AsP3Se6 (Cm) by HSE06+D3 (remark: doubtful: the cell and its end members may not have kept one structure) → alloy formation enthalpy from the C2/m parent compounds P2Se3 and As2Se3 6.817 meV/atom